## elementary step W(OH)F₄* + * → WOF₄* + H* on W(110)
harmonic transition-state theory on RPBE//rev-vdW-DF2 results
log10 of the forward rate coefficient in s⁻¹ at 200 °C: 7.3
log10 of the forward rate coefficient in s⁻¹ at 300 °C: 8.3
log10 of the forward rate coefficient in s⁻¹ at 400 °C: 8.9
log10(k_rev/s⁻¹) at 300 °C, per site at unit coverages: 0.5

## gaseous NbI5, name: niobium pentaiodide
binary-encounter-Bethe (BEB) theory on Hartree-Fock orbitals with an ωB97M-V threshold results
remark: not checked against measurements; its ionization threshold is unsure; Hartree-Fock's electronic state may differ from DFT's
σ_ion (total, electron impact, 10 eV): 0.784 Å²
σ_ion (total, electron impact, 12 eV): 3.42 Å²
σ_ion (total, electron impact, 15 eV): 9.15 Å²
σ_ion (total, electron impact, 20 eV): 17.0 Å²
σ_ion (total, electron impact, 30 eV): 25.3 Å²
σ_ion (total, electron impact, 50 eV): 29.7 Å²